At the VASP (PBE) level, type-A epitaxial CoSi<sub>2</sub> on 2 × 10²⁰ cm⁻³ doped Si with 2/3 boron occupancy in plane 2 shows a Fermi level depth in the slab's bands of 0.00 eV, a log10 of the n-type specific contact resistance of -8.45 Ω cm² and a base-10 logarithm of the contact resistivity to p-type material of -8.97 Ω cm².
According to VASP (PBE), type-A NiSi<sub>2</sub> on silicon with iridium first at the interface and a substrate doping of 3 × 10²⁰ cm⁻³ has a Fermi level depth in the slab's bands of 0.00 eV, a log10 of the n-type specific contact resistance of -8.85 Ω cm² and a base-10 logarithm of the contact resistivity to p-type material of -9.08 Ω cm².